Computed values

When CaSr4Te5 (No. 139) is calculated with DFT (PBEsol), the static permittivity is 12.1. We ran DFT (PBEsol) on Ba2Mg4Se5S (C2) and found that its static permittivity is 16.2. When Y2Ba2O5 (No. 12) (ε = -4.5% along [100], all other strain components zero) is calculated with r2SCAN meta-GGA, the static permittivity is 14.8. We ran DFT (PBEsol) on Li2O (lithium oxide) (No. 225) (shear strain of +6.75% between the [001] and [110] directions) and found that its static permittivity is 7.6. In the lab, unstrained Li2O (Fm-3m) shows a static permittivity of 8.1 (single crystal, 298 K).